We ran DFT (r2SCAN) on RbCsO (No. 62) and found that its magnetization M is 0.00 μ_B/atom.

When Pt4NiLa (No. 187) is calculated with DFT (r2SCAN), the magnetization M is 0.00 μ_B/atom.

When LuSc2Ir2Ga3 (P3m1) is calculated with DFT-PBE, the magnetization M is 0.00 μ_B/atom.

When RuTiO4 (No. 88) is calculated with r²SCAN+U, the magnetization M is 0.00 μ_B/atom.